According to r²SCAN, Ta₅Se₈ [C2/m] has a total DOS at the Fermi energy calculated with SOC of 0.23 per eV per atom.
At the r²SCAN level, In9Sn4S17 [Pbam] shows a total DOS at the Fermi energy calculated with SOC of 0.08 per eV per atom.
At the r2SCAN+U level, Ba3CrSb2O9 [P-3m1] shows a total DOS at the Fermi energy calculated with SOC of 0.08 per eV per atom.
At the r²SCAN level, BaLaMg4Pt2 [Amm2] shows a total DOS at the Fermi energy calculated with SOC of 0.56 per eV per atom.
At the r2SCAN+rVV10 level, Sr₈IrAu₂ [C2/m] shows a total DOS at the Fermi energy calculated with SOC of 0.69 per eV per atom.
According to r²SCAN, Sc₂TiPtN [P4/mmm] has a total DOS at the Fermi energy calculated with SOC of 0.60 per eV per atom and a cohesive energy with SOC of 5.88 eV/atom.
According to r²SCAN, Sc₄IrBi₂ [I4/mcm] has a total DOS at the Fermi energy calculated with SOC of 0.58 per eV per atom.
According to r2SCAN+rVV10, Ba₂MnSnSe₅ [Cmc2₁] has a total DOS at the Fermi energy calculated with SOC of 0.14 per eV per atom.
According to r²SCAN, Sr₂AuIn₇ [P4̄m2] has a total DOS at the Fermi energy calculated with SOC of 0.25 per eV per atom.
According to r2SCAN+rVV10, MnTaSe₄ [C2/m] has a total DOS at the Fermi energy calculated with SOC of 0.30 per eV per atom.
At the r²SCAN level, BaMg₂InSn [P4/nmm] shows a total DOS at the Fermi energy calculated with SOC of 0.28 per eV per atom.
At the r²SCAN level, Pt9In2Al [P4/mmm] shows a total DOS at the Fermi energy calculated with SOC of 0.66 per eV per atom.
According to r²SCAN, MnPdPtIn [I4̄m2] has a total DOS at the Fermi energy calculated with SOC of 0.36 per eV per atom.
According to r2SCAN+rVV10, Ba₂Sr₃Sb₃ [P6₃/mcm] has a total DOS at the Fermi energy calculated with SOC of 0.12 per eV per atom.
At the r²SCAN level, ordered CaPt₂Ga₁.₅Al₀.₅ [P4̄m2] shows a total DOS at the Fermi energy calculated with SOC of 0.40 per eV per atom.
According to r²SCAN, Y₂Pt₆Sn [C2/m] has a total DOS at the Fermi energy calculated with SOC of 0.40 per eV per atom.